Simulation summary

| crystal | space group | functional | bulk modulus B_0 [GPa] |
|---|---|---|---|
| Hf₂CoNiPt₂Si₄ | #8 | PET-OMat-S (machine-learned potential) | 181 |
| CaMoS₂Cl | #119 | PET-OMat-S (machine-learned potential) | 57 |
| CsK₅Cl₆ | #12 | PBE | 16 |
| CuIn₄ | #68 | PBEsol | 54 |
| Ga₃AlP₃Sb | #25 | PET-OMat-S (machine-learned potential) | 66 |
| Ga4Al3InN8 | R-3m | PET-OMat-S+D3(BJ) (machine-learned potential) | 223 |
| Na₅InSe₄ | #11 | MACE-MPA-0 (machine-learned potential) | 21 |
| Ni₂GeSi | #11 | SevenNet-l3i5 (machine-learned potential) | 163 |
| KNa₅Au₂O₂ | #139 | MACE-MPA-0 (machine-learned potential) | 33 |
| Cd₄SSeTe₂ | #8 | Stillinger-Weber (force field) | 48 |
| LaScAs₂O₈ | #119 | MACE-MPA-0 (machine-learned potential) | 111 |
| In2GaAlAs2P2 | Pmm2 | PET-OMat-S (machine-learned potential) | 61 |